When Ge2 O12 Si1 Zn6 (P1, no. 1) is calculated with WC, the hole effective mass m_h* harmonically averaged over directions is 3.415 m_0.
We ran HSE06 hybrid DFT on the (110) surface of Sr8RhAu2 (C2/m) (7.6 Å film) and found that its calculated band gap is 0.0 eV.